According to DFT-HSE06, a beta-BaZrF6(110) slab (top layer 2 F, then F, from the bulk band edges) has a CBM depth below vacuum of 1.47 eV.

According to DFT-r2SCAN, a TiFeRhAl(100) slab (F-43m, #216) (top layer TiAl, then FeRh, from the bulk band edges) has a CBM depth below vacuum of 3.72 eV.

At the DFT-HSE06 level, an ordered In0.25Al0.75P(110) slab (P-43m, #215) (top layer InAlP2, then P, from the bulk band edges) shows a CBM depth below vacuum of 3.59 eV.

At the DFT-r2SCAN level, an In4Sn3O12(10-4) slab (P1, #1) (top layer O, then 4 O, from the bulk band edges) shows a CBM depth below vacuum of 5.40 eV.

According to DFT-r2SCAN, the (101) surface of BaLa2In2O7 (P42/mnm) (ending in LaO2 over InO, from the bulk band edges) has a CBM depth below vacuum of 0.56 eV.

According to DFT-r2SCAN, the (001) surface of LiGaCl4 (P21/c) (ending in 2 Cl over Li, from the bulk band edges) has a CBM depth below vacuum of 3.05 eV.

According to DFT-HSE06, an ordered Hg0.5Cd0.5S(100) slab (Pna21, #33) (top layer HgCdS2, then HgCdS2, from the bulk band edges) has a CBM depth below vacuum of 5.03 eV.

At the DFT-HSE06 level, the (001) surface of GaAlSb2 (I-42d) (ending in half a plane of Sb over GaAl, from the bulk band edges) shows a CBM depth below vacuum of 3.65 eV.

At the DFT-r2SCAN level, a Sr4(CN2)N2(101) slab (Pnma, #62) (top layer Sr, then N, N (out of CN), Sr, C (out of CN) and 2 N, from the bulk band edges) shows a CBM depth below vacuum of 0.68 eV.

According to r2SCAN+U, the (10-1) surface of Mn2O(BO3) (P21/c, #14) (top layer O (out of Mn2O3B), then Mn2O2B (out of Mn2O3B) and O, from the bulk band edges) has a CBM depth below vacuum of 3.80 eV.

At the DFT-r2SCAN level, the (10-4) surface of Ge7Si9 (P1) (ending in Ge3Si5 over Ge4Si4, from the bulk band edges) shows a CBM depth below vacuum of 4.20 eV.

At the DFT-HSE06 level, a CsMgH3(10-11) slab (R-3m, #166) (top layer Cs, then H, from the bulk band edges) shows a CBM depth below vacuum of 0.87 eV.

According to DFT-HSE06, a CsDyZnSe3(130) slab (Cmcm, #63) (top layer Zn, then Cs, from the bulk band edges) (remark: 4f levels left out) has a CBM depth below vacuum of 2.21 eV.

At the DFT-r2SCAN level, the (0001) surface of Rb5InPb8 (R-3m) (ending in half a plane of Rb over Pb, from the bulk band edges) shows a CBM depth below vacuum of 1.82 eV.

At the r2SCAN+rVV10 level, a C16H12CdN10S2(001) slab (P-1, #2) (top layer H, then CH, H, half a layer of C, half a layer of C, N, C and C, from the bulk band edges) shows a CBM depth below vacuum of 1.73 eV.

According to DFT-r2SCAN, a Cu2BeSiSe4(101) slab (I-42m, #121) (top layer half a layer of Be, then Se, from the bulk band edges) has a CBM depth below vacuum of 4.28 eV.